compound, case, functional, remark, result
non-crystalline (Ta₂O₅)₀.₅₆₂(Nb₂O₅)₀.₃₄₃(BaO)₀.₀₉₅, -, r2SCAN meta-GGA, a learned potential made the glass, static relative permittivity 21.379
non-crystalline (Al₂O₃)₀.₇₈(B₂O₃)₀.₂₂, -, r2SCAN+rVV10, a learned potential made the glass, ρ 2.982 g/cc; Young's modulus (Y) 147.390 GPa; mean coordination of the cations 4.396; mean bond distance 1.754 Å; formation energy per atom -3.054 eV/atom
amorphous As33S39Se28, -, r2SCAN+rVV10, a learned potential made the glass, ρ 3.52 g/cc
non-crystalline (In₂O₃)₀.₈₀₂(SiO₂)₀.₁₉₈, -, r2SCAN+rVV10, a learned potential made the glass; this method failed its lab check; its conductivities tend to be low, Allen-Feldman thermal conductivity at 600 K 0.804 W/(m·K)
amorphous Si61Y39 oxynitride with 27% N, -, r2SCAN+rVV10, a learned potential made the glass, harmonic lattice specific heat CV at 500 K 0.699 J/g·K; harmonic lattice specific heat CV at 600 K 0.736 J/g·K
non-crystalline (TiO₂)₀.₃₇₃(GeO₂)₀.₃₂₁(HfO₂)₀.₂₆₉(La₂O₃)₀.₀₃₆, -, r2SCAN with HSE06's shift, a learned potential made the glass, calculated Tauc gap 4.533 eV; n(633 nm) 2.047
amorphous Fe39Co33B28, -, r2SCAN meta-GGA, a learned potential made the glass, harmonic lattice specific heat CV at 500 K 0.528 J/g·K; harmonic lattice specific heat CV at 600 K 0.539 J/g·K
amorphous Si50K30P20 oxide, -, r2SCAN+rVV10, a learned potential made the glass; this method failed its lab check; its conductivities tend to be low, Allen-Feldman thermal conductivity at 600 K 0.622 W/(m·K)
non-crystalline Si-Ti-O (cation ratio Si:Ti = 94:6), -, r2SCAN+rVV10, a learned potential made the glass, ρ 2.258 g/cc; Young's modulus (Y) 66.042 GPa; mean coordination of the cations 4.030; mean bond distance 1.633 Å; formation energy per atom -2.986 eV/atom
non-crystalline (ZrO₂)₀.₈₃₇(Ta₂O₅)₀.₁₆₃, -, r2SCAN+rVV10, a learned potential made the glass, electronic dielectric constant εel 4.66; static relative permittivity 22.2
non-crystalline (SiO₂)₀.₆₅₈(Y₂O₃)₀.₁₈₄(K₂O)₀.₀₈₂(CaO)₀.₀₇₆, -, r2SCAN+rVV10, a learned potential made the glass, "κ_min (Cahill-Pohl, 300 K) 0.93 W/(m·K); high-temperature amorphous limit of thermal conductivity (Cahill–Pohl) 1.0 W/(m·K); longitudinal wave velocity 5.37 km s⁻¹; transverse sound speed cT 2.87 km s⁻¹"
non-crystalline Mo₅₄B₄₀P₆ (at.%), -, r2SCAN meta-GGA, a learned potential made the glass; this method failed its lab check, thermal conductivity at 300 K 5.38 W/(m·K); electronic part of the thermal conductivity (κel) at 300 K 4.71 W/(m·K); vibrational contribution to the thermal conductivity at 300 K 0.67 W/(m·K)
non-crystalline O₆₆.₆₇Hf₃₃.₃₃, "Yb-on-Hf substitution, mean across sites", HSE06 hybrid DFT, this method failed its lab check; a learned potential made the glass, E(0/−1) - E_VBM 0.93 eV; E_CBM - E(0/−1) 4.69 eV; E(−1/−2) - E_VBM 4.93 eV; E_CBM - E(−1/−2) 0.69 eV
amorphous Ge21S56.9Se22.1, -, r2SCAN+D3, a learned potential made the glass, formation energy per atom -0.135 eV/atom
a-Co₆₈B₃₂ (at.%), -, r2SCAN meta-GGA, a learned potential made the glass; this method failed its lab check, vibrational contribution to the thermal conductivity at 300 K 0.89 W/(m·K)
"non-crystalline SiCaBON (23.1 at.% Si, 17 at.% Ca, 3.5 at.% B, 32.1 at.% O and 24.2 at.% N)", -, r2SCAN meta-GGA, a learned potential made the glass, static relative permittivity 10.062
non-crystalline Zr₀.₅₅Al₀.₄₅O₁.₅₂₁N₀.₁₆₉, -, r2SCAN meta-GGA, a learned potential made the glass, static relative permittivity 18.849
non-crystalline (Ta₂O₅)₀.₆₉₅(ZrO₂)₀.₃₀₅, -, r2SCAN+rVV10, a learned potential made the glass; this method failed its lab check; its conductivities tend to be low, Allen-Feldman thermal conductivity at 100 K 0.371 W/(m·K); Allen-Feldman thermal conductivity at 150 K 0.501 W/(m·K); Allen-Feldman thermal conductivity at 200 K 0.595 W/(m·K); Allen-Feldman thermal conductivity at 250 K 0.665 W/(m·K); Allen-Feldman thermal conductivity at 400 K 0.785 W/(m·K); Allen-Feldman thermal conductivity at 500 K 0.825 W/(m·K)
amorphous Si8Se78Te14, -, r2SCAN+rVV10, a learned potential made the glass; its conductivities tend to be high, "κ_min (Cahill-Pohl, 300 K) 0.23 W/(m·K); high-temperature amorphous limit of thermal conductivity (Cahill–Pohl) 0.23 W/(m·K); longitudinal wave velocity 2.02 km s⁻¹; transverse sound speed cT 1.06 km s⁻¹"
amorphous Si50Sr30Ti20 oxide, -, r2SCAN meta-GGA, a learned potential made the glass, static relative permittivity 8.680
amorphous Zr46Sc22Hf18Al14 oxide, -, r2SCAN+rVV10, a learned potential made the glass; this method failed its lab check; its conductivities tend to be low, Allen-Feldman thermal conductivity at 600 K 1.16 W/(m·K)
amorphous In57Ga33Al10 oxide, -, r2SCAN+rVV10, a learned potential made the glass, harmonic lattice specific heat CV at 500 K 0.485 J/g·K; harmonic lattice specific heat CV at 600 K 0.500 J/g·K
amorphous Fe80P13C7, -, r2SCAN meta-GGA, a learned potential made the glass; this method failed its lab check, vibrational contribution to the thermal conductivity at 300 K 0.89 W/(m·K)
non-crystalline (Al₂O₃)₀.₄₅₅(CaO)₀.₃₇₄(La₂O₃)₀.₁₇₁, -, r2SCAN+rVV10, a learned potential made the glass, ρ 3.843 g/cc; Young's modulus (Y) 91.296 GPa; mean coordination of the cations 5.068; mean bond distance 2.139 Å; formation energy per atom -3.369 eV/atom